Relaxed structures from a DFT study of IrCl(CO)3 adsorbed on Si-terminated IrSi(011) (axes b < a < c) precovered with 7.6 I per nm²

They can include metastable forms and reference structures, such as a clean host or a free molecule. Learned potentials proposed many of the starting structures, and made any amorphous part.

A slab (C3ClI12Ir49O3Si48), relaxed in rev-vdW-DF2 with the first 48 atoms held:
116
Lattice="13.176 0 0 -5.5698 11.9409 0 0 0 27.5" pbc="T T F"
Si 6.923 2.416 6
Si -0.296 2.818 6
Si 2.237 5.401 6
Si 8.194 5.803 6
Si -2.449 8.386 6
Si 3.507 8.788 6
Si 6.04 11.371 6
Si -1.179 11.774 6
Ir 0.398 0.6 6.788
Ir 4.62 2.107 6.788
Ir 8.888 3.585 6.788
Ir -0.066 5.092 6.788
Ir 4.201 6.571 6.788
Ir 8.423 8.078 6.788
Ir -0.485 9.556 6.788
Ir 3.737 11.063 6.788
Ir 6.696 0.194 7.05
Ir 10.963 1.672 7.05
Ir 2.009 3.179 7.05
Ir 6.277 4.657 7.05
Ir -2.677 6.164 7.05
Ir 1.59 7.643 7.05
Ir 5.812 9.15 7.05
Ir -3.096 10.628 7.05
Si 2.703 0.961 7.837
Si 8.66 1.364 7.837
Si 11.193 3.947 7.837
Si 3.973 4.349 7.837
Si 6.506 6.932 7.837
Si -0.713 7.334 7.837
Si 1.82 9.917 7.837
Si 7.777 10.319 7.837
Si 12.434 0.724 8.916
Si 5.215 1.126 8.916
Si 7.747 3.709 8.916
Si 0.528 4.111 8.916
Si 3.061 6.694 8.916
Si 9.018 7.096 8.916
Si -1.625 9.68 8.916
Si 4.331 10.082 8.916
Ir 10.131 0.415 9.704
Ir 1.222 1.894 9.704
Ir 5.444 3.401 9.704
Ir 9.712 4.879 9.704
Ir 0.758 6.386 9.704
Ir 5.025 7.864 9.704
Ir -3.929 9.371 9.704
Ir 0.339 10.849 9.704
Ir 7.524 1.508 9.93
Ir 7.119 5.966 9.93
Ir -1.849 7.479 9.929
Ir -2.253 11.938 9.928
Ir -1.371 3.013 9.982
Ir 2.868 4.51 9.987
Ir 2.432 8.98 9.98
Ir 6.671 10.48 9.988
Si 3.566 2.275 10.797
Si 9.485 2.7 10.792
Si -1.216 5.301 10.819
Si 4.881 5.616 10.823
Si 7.363 8.246 10.795
Si 0.115 8.669 10.787
Si 2.586 11.269 10.826
Si -4.492 11.587 10.818
Si 0.165 2.18 11.808
Si 1.465 5.546 11.809
Si 3.971 8.158 11.814
Si 5.265 11.513 11.812
Si 6.134 2.608 11.894
Si 8.699 5.167 11.895
Si -3.239 8.575 11.89
Si -0.672 11.146 11.892
Ir 11.061 1.887 12.602
Ir 2.164 3.359 12.616
Ir 1.69 7.862 12.608
Ir 5.97 9.329 12.628
Ir 6.853 0.395 12.727
Ir 6.391 4.883 12.724
Ir -2.523 6.359 12.719
Ir -2.981 10.857 12.709
Ir 4.232 1.454 12.881
Ir 8.455 2.95 12.875
Ir -0.483 4.388 12.895
Ir 3.741 5.897 12.898
Ir 8.035 7.417 12.871
Ir -0.921 8.92 12.863
Ir 3.324 10.364 12.902
Ir 7.541 11.864 12.892
Si 9.175 0.684 13.516
Si 1.869 1.134 13.508
Si -0.203 6.652 13.504
Si 5.676 7.106 13.509
Si 4.479 3.696 13.712
Si 10.384 4.123 13.706
Si 8.288 9.662 13.696
Si 1.007 10.095 13.681
I 11.558 0.748 15.078
I 0.901 3.334 15.092
I 2.193 6.714 15.086
I 4.716 9.319 15.143
I 3.439 0.053 15.32
I 7.498 1.628 15.33
I 7.244 6.009 15.329
I -1.879 7.584 15.309
I 8.331 9.634 16.249
I 4.474 3.673 16.288
I 10.346 4.096 16.278
I 0.906 10.071 16.256
Ir 4.432 9.781 18.545
Cl 5.894 11.62 18.481
C 3.237 8.353 18.605
O 2.508 7.46 18.661
C 5.916 8.581 18.802
C 3.061 11.109 18.861
O 6.768 7.872 19.09
O 2.32 11.921 19.179

A slab (C3ClI12Ir49O3Si48), relaxed in rev-vdW-DF2 with the first 48 atoms held:
116
Lattice="13.176 0 0 -5.5698 11.9409 0 0 0 27.5" pbc="T T F"
Si 6.923 2.416 6
Si -0.296 2.818 6
Si 2.237 5.401 6
Si 8.194 5.803 6
Si -2.449 8.386 6
Si 3.507 8.788 6
Si 6.04 11.371 6
Si -1.179 11.774 6
Ir 0.398 0.6 6.788
Ir 4.62 2.107 6.788
Ir 8.888 3.585 6.788
Ir -0.066 5.092 6.788
Ir 4.201 6.571 6.788
Ir 8.423 8.078 6.788
Ir -0.485 9.556 6.788
Ir 3.737 11.063 6.788
Ir 6.696 0.194 7.05
Ir 10.963 1.672 7.05
Ir 2.009 3.179 7.05
Ir 6.277 4.657 7.05
Ir -2.677 6.164 7.05
Ir 1.59 7.643 7.05
Ir 5.812 9.15 7.05
Ir -3.096 10.628 7.05
Si 2.703 0.961 7.837
Si 8.66 1.364 7.837
Si 11.193 3.947 7.837
Si 3.973 4.349 7.837
Si 6.506 6.932 7.837
Si -0.713 7.334 7.837
Si 1.82 9.917 7.837
Si 7.777 10.319 7.837
Si 12.434 0.724 8.916
Si 5.215 1.126 8.916
Si 7.747 3.709 8.916
Si 0.528 4.111 8.916
Si 3.061 6.694 8.916
Si 9.018 7.096 8.916
Si -1.625 9.68 8.916
Si 4.331 10.082 8.916
Ir 10.131 0.415 9.704
Ir 1.222 1.894 9.704
Ir 5.444 3.401 9.704
Ir 9.712 4.879 9.704
Ir 0.758 6.386 9.704
Ir 5.025 7.864 9.704
Ir -3.929 9.371 9.704
Ir 0.339 10.849 9.704
Ir -1.35 2.995 9.917
Ir 7.127 5.969 9.9
Ir 6.64 10.428 9.927
Ir 3.3 -0.001 10.044
Ir 7.545 1.539 10.002
Ir 2.844 4.517 10.009
Ir -1.832 7.501 9.997
Ir 2.451 8.964 10.025
Si 3.495 2.306 10.739
Si 9.541 2.666 10.66
Si -1.164 5.264 10.724
Si 4.872 5.638 10.692
Si 0.173 8.617 10.739
Si 2.627 11.266 10.69
Si 7.323 8.231 10.758
Si -4.594 11.581 10.853
Si 8.528 5.006 11.823
Si 1.351 5.427 11.836
Si 3.938 7.957 11.833
Si -3.341 8.452 11.843
Si -0.798 10.973 11.838
Si 5.281 11.372 11.825
Si 0.124 2.027 11.862
Si 6.047 2.425 11.867
Ir 10.916 1.793 12.418
Ir 6.217 4.731 12.485
Ir -2.621 6.196 12.524
Ir 6.777 0.189 12.614
Ir 2.086 3.213 12.639
Ir 1.588 7.676 12.648
Ir 5.902 9.171 12.642
Ir 3.648 5.753 12.749
Ir 3.24 10.134 12.685
Ir -3.093 10.678 12.726
Ir 4.116 1.237 12.767
Ir -0.562 4.283 12.825
Ir 7.947 7.244 12.835
Ir -1.025 8.73 12.786
Ir 8.273 2.774 12.865
Ir 7.492 11.826 12.971
Si 9.068 0.474 13.384
Si 10.36 3.909 13.433
Si 4.374 3.59 13.622
Si 5.727 6.788 13.637
Si 1.016 9.845 13.628
Si 1.901 0.936 13.744
Si -0.416 6.554 13.663
Si 8.084 9.541 13.698
C 8.076 3.009 14.895
I 5.56 0.708 14.981
I 0.726 3.491 15.022
I 9.27 6.211 14.978
I 2.539 6.652 14.986
I -2.145 9.594 15.036
I 4.569 9.647 14.974
Cl 12.039 0.522 15.242
Ir 9.83 1.927 15.192
O 7.397 3.546 15.697
I 4.207 3.618 16.25
I -0.669 6.526 16.299
I 5.87 6.608 16.266
I 7.87 9.488 16.339
I 1.282 9.779 16.264
I 2.13 0.678 16.391
C 10.609 3.15 16.479
C 9.143 0.832 16.579
O 10.992 3.674 17.428
O 8.813 0.325 17.558

A slab (C3ClI12Ir49O3Si48), relaxed in rev-vdW-DF2 with the first 48 atoms held:
116
Lattice="13.176 0 0 -5.5698 11.9409 0 0 0 27.5" pbc="T T F"
Si 6.923 2.416 6
Si -0.296 2.818 6
Si 2.237 5.401 6
Si 8.194 5.803 6
Si -2.449 8.386 6
Si 3.507 8.788 6
Si 6.04 11.371 6
Si -1.179 11.774 6
Ir 0.398 0.6 6.788
Ir 4.62 2.107 6.788
Ir 8.888 3.585 6.788
Ir -0.066 5.092 6.788
Ir 4.201 6.571 6.788
Ir 8.423 8.078 6.788
Ir -0.485 9.556 6.788
Ir 3.737 11.063 6.788
Ir 6.696 0.194 7.05
Ir 10.963 1.672 7.05
Ir 2.009 3.179 7.05
Ir 6.277 4.657 7.05
Ir -2.677 6.164 7.05
Ir 1.59 7.643 7.05
Ir 5.812 9.15 7.05
Ir -3.096 10.628 7.05
Si 2.703 0.961 7.837
Si 8.66 1.364 7.837
Si 11.193 3.947 7.837
Si 3.973 4.349 7.837
Si 6.506 6.932 7.837
Si -0.713 7.334 7.837
Si 1.82 9.917 7.837
Si 7.777 10.319 7.837
Si 12.434 0.724 8.916
Si 5.215 1.126 8.916
Si 7.747 3.709 8.916
Si 0.528 4.111 8.916
Si 3.061 6.694 8.916
Si 9.018 7.096 8.916
Si -1.625 9.68 8.916
Si 4.331 10.082 8.916
Ir 10.131 0.415 9.704
Ir 1.222 1.894 9.704
Ir 5.444 3.401 9.704
Ir 9.712 4.879 9.704
Ir 0.758 6.386 9.704
Ir 5.025 7.864 9.704
Ir -3.929 9.371 9.704
Ir 0.339 10.849 9.704
Ir 7.525 1.51 9.929
Ir 7.12 5.964 9.926
Ir -1.848 7.48 9.93
Ir -2.254 11.935 9.926
Ir -1.369 3.015 9.991
Ir 2.868 4.511 9.985
Ir 2.432 8.983 9.986
Ir 6.67 10.48 9.986
Si 3.565 2.272 10.79
Si 9.486 2.699 10.796
Si -1.221 5.305 10.823
Si 4.88 5.616 10.814
Si 7.368 8.244 10.79
Si 0.111 8.671 10.795
Si 2.582 11.274 10.822
Si -4.492 11.584 10.819
Si 0.161 2.172 11.81
Si 1.459 5.544 11.808
Si 3.962 8.147 11.807
Si 5.264 11.517 11.81
Si 6.137 2.603 11.894
Si 8.706 5.165 11.893
Si -3.237 8.571 11.892
Si -0.674 11.137 11.898
Ir 11.059 1.885 12.619
Ir 2.162 3.353 12.6
Ir 1.684 7.857 12.611
Ir 5.964 9.325 12.607
Ir 6.849 0.392 12.725
Ir 6.393 4.88 12.71
Ir -2.52 6.36 12.725
Ir -2.985 10.85 12.713
Ir 4.225 1.441 12.871
Ir 8.458 2.952 12.878
Ir -0.483 4.382 12.896
Ir 3.736 5.891 12.884
Ir 8.031 7.412 12.869
Ir -0.918 8.923 12.879
Ir 3.317 10.357 12.896
Ir 7.541 11.862 12.894
Si 9.167 0.68 13.512
Si 1.873 1.128 13.514
Si -0.204 6.647 13.512
Si 5.67 7.1 13.501
Si 4.481 3.688 13.692
Si 10.385 4.125 13.713
Si 8.279 9.655 13.686
Si 1.007 10.097 13.706
I 11.575 0.734 15.097
I 0.922 3.32 15.081
I 2.189 6.7 15.088
I 4.705 9.295 15.086
I 7.498 1.637 15.322
I 7.245 5.98 15.301
I -1.867 7.608 15.323
I 3.4 0.032 15.373
I 4.476 3.675 16.245
I 10.36 4.109 16.282
I 8.257 9.577 16.263
I 0.985 10.082 16.283
Cl 1.871 2.291 18.59
Ir 2.801 0.137 18.728
C 4.576 0.882 18.84
C -2.114 10.335 18.814
O -1.731 9.249 18.871
O 5.616 1.322 19.027
C -4.553 11.522 19.204
O 7.584 11.249 19.601

A slab (C3ClI12Ir49O3Si48), relaxed in rev-vdW-DF2 with the first 48 atoms held:
116
Lattice="13.176 0 0 -5.5698 11.9409 0 0 0 27.5" pbc="T T F"
Si 6.923 2.416 6
Si -0.296 2.818 6
Si 2.237 5.401 6
Si 8.194 5.803 6
Si -2.449 8.386 6
Si 3.507 8.788 6
Si 6.04 11.371 6
Si -1.179 11.774 6
Ir 0.398 0.6 6.788
Ir 4.62 2.107 6.788
Ir 8.888 3.585 6.788
Ir -0.066 5.092 6.788
Ir 4.201 6.571 6.788
Ir 8.423 8.078 6.788
Ir -0.485 9.556 6.788
Ir 3.737 11.063 6.788
Ir 6.696 0.194 7.05
Ir 10.963 1.672 7.05
Ir 2.009 3.179 7.05
Ir 6.277 4.657 7.05
Ir -2.677 6.164 7.05
Ir 1.59 7.643 7.05
Ir 5.812 9.15 7.05
Ir -3.096 10.628 7.05
Si 2.703 0.961 7.837
Si 8.66 1.364 7.837
Si 11.193 3.947 7.837
Si 3.973 4.349 7.837
Si 6.506 6.932 7.837
Si -0.713 7.334 7.837
Si 1.82 9.917 7.837
Si 7.777 10.319 7.837
Si 12.434 0.724 8.916
Si 5.215 1.126 8.916
Si 7.747 3.709 8.916
Si 0.528 4.111 8.916
Si 3.061 6.694 8.916
Si 9.018 7.096 8.916
Si -1.625 9.68 8.916
Si 4.331 10.082 8.916
Ir 10.131 0.415 9.704
Ir 1.222 1.894 9.704
Ir 5.444 3.401 9.704
Ir 9.712 4.879 9.704
Ir 0.758 6.386 9.704
Ir 5.025 7.864 9.704
Ir -3.929 9.371 9.704
Ir 0.339 10.849 9.704
Ir 2.828 4.49 9.938
Ir 6.643 10.472 9.902
Ir 3.312 0.002 10.003
Ir 7.535 1.528 9.976
Ir -1.358 2.992 10.013
Ir 7.127 5.976 10.034
Ir -1.845 7.498 10.009
Ir 2.436 8.939 9.976
Si 3.489 2.308 10.718
Si 9.542 2.636 10.735
Si -1.171 5.298 10.722
Si 7.284 8.291 10.713
Si 0.192 8.596 10.718
Si 2.622 11.245 10.688
Si -4.557 11.597 10.732
Si 4.816 5.626 10.751
Si 0.095 1.999 11.836
Si 6.035 2.467 11.821
Si 8.605 4.969 11.841
Si -3.349 8.37 11.828
Si -0.826 10.961 11.798
Si 5.138 11.31 11.836
Si 1.396 5.505 11.873
Si 3.899 7.993 11.891
Ir 6.705 0.23 12.512
Ir 5.916 9.138 12.513
Ir 10.961 1.641 12.591
Ir 2.054 3.228 12.572
Ir -2.62 6.153 12.639
Ir -3.105 10.613 12.64
Ir -0.595 4.206 12.732
Ir 6.29 4.678 12.657
Ir 7.909 7.168 12.738
Ir -1.005 8.707 12.735
Ir 3.195 10.172 12.69
Ir 4.072 1.263 12.767
Ir 8.376 2.722 12.798
Ir 3.703 5.761 12.777
Ir 7.504 11.719 12.813
Ir 1.654 7.665 12.891
Si 8.945 0.461 13.566
Si 4.264 3.557 13.605
Si 5.62 6.966 13.617
Si 7.999 9.5 13.63
Si 0.905 9.954 13.564
Si 1.865 0.885 13.652
Si 10.386 3.809 13.656
Si -0.378 6.527 13.666
C 2.282 7.615 14.846
I 5.44 0.536 14.936
I 0.787 3.677 14.947
I 11.747 0.512 14.987
I 7.18 3.669 14.999
I 9.223 6.56 14.964
I -2.166 9.585 14.985
Ir 2.393 9.563 15.385
O 2.57 6.664 15.504
Cl 8.576 0.31 15.748
I 4.019 3.655 16.233
I 5.647 6.833 16.175
I 2.015 0.688 16.297
I 10.458 3.532 16.282
I -0.562 6.66 16.266
I 7.807 9.544 16.263
C 3.954 9.546 16.591
C 1.148 9.612 16.794
O 4.603 9.843 17.497
O 0.433 9.765 17.689

A slab (C3ClI12Ir49O3Si48), relaxed in rev-vdW-DF2 with the first 48 atoms held:
116
Lattice="13.176 0 0 -5.5698 11.9409 0 0 0 27.5" pbc="T T F"
Si 6.923 2.416 6
Si -0.296 2.818 6
Si 2.237 5.401 6
Si 8.194 5.803 6
Si -2.449 8.386 6
Si 3.507 8.788 6
Si 6.04 11.371 6
Si -1.179 11.774 6
Ir 0.398 0.6 6.788
Ir 4.62 2.107 6.788
Ir 8.888 3.585 6.788
Ir -0.066 5.092 6.788
Ir 4.201 6.571 6.788
Ir 8.423 8.078 6.788
Ir -0.485 9.556 6.788
Ir 3.737 11.063 6.788
Ir 6.696 0.194 7.05
Ir 10.963 1.672 7.05
Ir 2.009 3.179 7.05
Ir 6.277 4.657 7.05
Ir -2.677 6.164 7.05
Ir 1.59 7.643 7.05
Ir 5.812 9.15 7.05
Ir -3.096 10.628 7.05
Si 2.703 0.961 7.837
Si 8.66 1.364 7.837
Si 11.193 3.947 7.837
Si 3.973 4.349 7.837
Si 6.506 6.932 7.837
Si -0.713 7.334 7.837
Si 1.82 9.917 7.837
Si 7.777 10.319 7.837
Si 12.434 0.724 8.916
Si 5.215 1.126 8.916
Si 7.747 3.709 8.916
Si 0.528 4.111 8.916
Si 3.061 6.694 8.916
Si 9.018 7.096 8.916
Si -1.625 9.68 8.916
Si 4.331 10.082 8.916
Ir 10.131 0.415 9.704
Ir 1.222 1.894 9.704
Ir 5.444 3.401 9.704
Ir 9.712 4.879 9.704
Ir 0.758 6.386 9.704
Ir 5.025 7.864 9.704
Ir -3.929 9.371 9.704
Ir 0.339 10.849 9.704
Ir -1.371 2.981 9.931
Ir 2.838 4.495 9.93
Ir 2.432 8.95 9.93
Ir 6.642 10.466 9.929
Ir 3.316 0.027 9.985
Ir 7.553 1.523 9.981
Ir 7.12 5.997 9.982
Ir -1.819 7.494 9.986
Si 3.471 2.318 10.822
Si 9.562 2.631 10.825
Si -1.123 5.261 10.797
Si 4.802 5.682 10.793
Si 7.272 8.287 10.821
Si 0.192 8.601 10.822
Si 2.68 11.232 10.791
Si -4.573 11.656 10.795
Si 6.157 2.568 11.813
Si 8.655 5.167 11.813
Si -3.22 8.535 11.81
Si -0.718 11.138 11.809
Si 0.212 2.186 11.894
Si 1.447 5.592 11.893
Si 4.013 8.153 11.892
Si 5.256 11.564 11.892
Ir 6.855 0.379 12.614
Ir 6.376 4.879 12.616
Ir -2.519 6.348 12.617
Ir -2.997 10.848 12.613
Ir 11.079 1.9 12.723
Ir 2.165 3.38 12.721
Ir 1.704 7.867 12.722
Ir 5.97 9.35 12.716
Ir 4.207 1.406 12.895
Ir 8.429 2.917 12.902
Ir -0.456 4.436 12.879
Ir 3.77 5.938 12.873
Ir 8.009 7.377 12.897
Ir -0.945 8.883 12.897
Ir 3.347 10.402 12.867
Ir 7.575 11.912 12.876
Si 4.489 3.668 13.512
Si 10.361 4.125 13.513
Si 8.287 9.64 13.508
Si 0.989 10.094 13.507
Si 9.168 0.705 13.686
Si 1.896 1.145 13.711
Si -0.207 6.678 13.711
Si 5.697 7.114 13.694
I 5.6 0.352 15.094
I 6.872 3.735 15.134
I 9.395 6.323 15.101
I -2.485 9.699 15.091
I -1.248 3.007 15.318
I 2.812 4.611 15.298
I 2.545 8.973 15.314
I 6.639 10.59 15.323
I 9.202 0.619 16.258
I 1.874 1.136 16.276
I -0.206 6.629 16.283
I 5.631 7.116 16.261
Cl 4.499 3.563 18.476
Ir 6.844 3.565 18.527
C 8.709 3.591 18.496
O 9.861 3.65 18.478
C 6.716 1.645 18.65
O 6.571 0.534 18.887
C 6.787 5.393 19.123
O 6.741 6.413 19.644

A slab (C3ClI12Ir49O3Si48), relaxed in rev-vdW-DF2 with the first 48 atoms held:
116
Lattice="13.176 0 0 -5.5698 11.9409 0 0 0 25" pbc="T T F"
Si 6.923 2.416 6
Si -0.296 2.818 6
Si 2.237 5.401 6
Si 8.194 5.803 6
Si -2.449 8.386 6
Si 3.507 8.788 6
Si 6.04 11.371 6
Si -1.179 11.774 6
Ir 0.398 0.6 6.788
Ir 4.62 2.107 6.788
Ir 8.888 3.585 6.788
Ir -0.066 5.092 6.788
Ir 4.201 6.571 6.788
Ir 8.423 8.078 6.788
Ir -0.485 9.556 6.788
Ir 3.737 11.063 6.788
Ir 6.696 0.194 7.05
Ir 10.963 1.672 7.05
Ir 2.009 3.179 7.05
Ir 6.277 4.657 7.05
Ir -2.677 6.164 7.05
Ir 1.59 7.643 7.05
Ir 5.812 9.15 7.05
Ir -3.096 10.628 7.05
Si 2.703 0.961 7.837
Si 8.66 1.364 7.837
Si 11.193 3.947 7.837
Si 3.973 4.349 7.837
Si 6.506 6.932 7.837
Si -0.713 7.334 7.837
Si 1.82 9.917 7.837
Si 7.777 10.319 7.837
Si 12.434 0.724 8.916
Si 5.215 1.126 8.916
Si 7.747 3.709 8.916
Si 0.528 4.111 8.916
Si 3.061 6.694 8.916
Si 9.018 7.096 8.916
Si -1.625 9.68 8.916
Si 4.331 10.082 8.916
Ir 10.131 0.415 9.704
Ir 1.222 1.894 9.704
Ir 5.444 3.401 9.704
Ir 9.712 4.879 9.704
Ir 0.758 6.386 9.704
Ir 5.025 7.864 9.704
Ir -3.929 9.371 9.704
Ir 0.339 10.849 9.704
Ir -1.373 2.976 9.912
Ir 2.85 4.511 9.912
Ir -1.832 7.472 9.944
Ir 6.635 10.463 9.924
Ir 3.335 0.027 10.017
Ir 7.549 1.54 10.043
Ir 7.113 5.986 9.993
Ir 2.419 8.955 9.951
Si 3.487 2.327 10.739
Si 9.584 2.631 10.765
Si -1.132 5.245 10.776
Si 4.815 5.662 10.764
Si 7.277 8.282 10.777
Si 0.123 8.62 10.821
Si 2.63 11.24 10.783
Si -4.563 11.634 10.754
Si 8.575 5.111 11.792
Si -3.192 8.498 11.789
Si 0.13 2.102 11.866
Si 6.053 2.513 11.857
Si 1.38 5.47 11.857
Si 3.975 8.123 11.869
Si -0.688 11.053 11.862
Si 5.241 11.54 11.876
Ir 2.12 3.26 12.531
Ir -2.561 6.3 12.562
Ir 1.663 7.791 12.581
Ir -3.008 10.776 12.593
Ir 6.806 0.306 12.699
Ir 11.044 1.863 12.692
Ir 6.295 4.79 12.665
Ir 5.917 9.285 12.681
Ir 4.137 1.339 12.826
Ir 8.378 2.848 12.811
Ir 3.685 5.84 12.821
Ir 7.974 7.329 12.835
Ir 3.325 10.346 12.811
Ir 7.532 11.826 12.813
Ir -0.488 4.387 12.879
Ir -0.908 8.822 13.014
Si 10.317 4.072 13.431
Si 8.253 9.581 13.439
Si 9.125 0.655 13.675
Si 1.827 1.109 13.659
Si 4.21 3.642 13.69
Si 5.682 7.032 13.661
Si 1.092 9.963 13.681
Si -0.32 6.583 13.794
I 5.417 0.57 15.04
I 7.131 3.694 15.028
I 9.404 6.361 15.023
I 2.368 6.745 15.042
I -2.501 9.74 15.051
I -1.273 2.928 15.229
I 6.526 10.536 15.216
I 1.635 0.899 16.216
I 5.758 7.134 16.222
I 1.654 9.839 16.224
I 9.228 0.82 16.251
I 3.932 3.743 16.266
Ir 0.06 6.333 16.734
C 0.694 4.55 17.208
C -0.581 8.099 17.181
C -1.605 5.723 17.316
O -1.128 8.892 17.815
O 0.904 3.64 17.872
O 10.657 5.312 17.892
Cl 1.856 6.857 18.385
